a-InGaZnO₄ at a low density of 5.53 g/cm³, H atom (of a hydroxyl; nearest O at 1.010 and 1.62 Å; its O has Ga at 1.89 Å (which has 4 O), In at 2.16 Å (6 O)) at interstitial H (charge -1; as a hydroxyl; nearest metals Ga at 2.3 Å, Zn at 2.6 Å, In at 2.8 Å, In at 2.8 Å and Zn at 2.9 Å) by LAK on r2SCAN geometries (remark: such values missed their lab check, which had only other elements; a learned potential made the glass; it may ionize in a larger cell; metals trap two of the electrons, and in HSE06 such forms are almost never as stable as charge +1; includes a lasting rearrangement of the glass) → electric quadrupole coupling constant C_Q of the ²H nucleus 0.167 MHz, electric field gradient asymmetry parameter 0.12